First-principles data

Q: What does r2SCAN+rVV10 give for a surface Ti atom (bonded to H and 8 Si, and to C and Al of the adsorbate; 0.1 Å above the adsorbate-free surface's top heavy atom) beside intact adsorbed AlMe2(OiPr) on bare C54-phase TiSi2(001) (adsorbed at an areal density of 0.64/nm²) (remark: the thin slab distorts; the surface is metastable, as it has a lower form; a bond of the surface opens)?
A: The r(Ti-H) is 2.15 Å, the shortest Ti–Si bond is 2.52 Å, the largest bond length d(Ti–Si) is 2.93 Å, the Ti–C bond length to the adsorbate is 2.65 Å and the Ti–Al bond length to the adsorbate is 3.01 Å.

Q: What does r2SCAN+rVV10 give for a surface Ti atom (bonded to H and 5 N; 0.1 Å below the adsorbate-free surface's top heavy atom; one of 2 alike) beside intact adsorbed Si2H6 on TiN(100) (clean surface) (adsorbed at an areal density of 0.86/nm²)?
A: The r(Ti-H) is 1.95 Å, the shortest Ti–N bond is 2.03 Å and the largest bond length d(Ti–N) is 2.22 Å.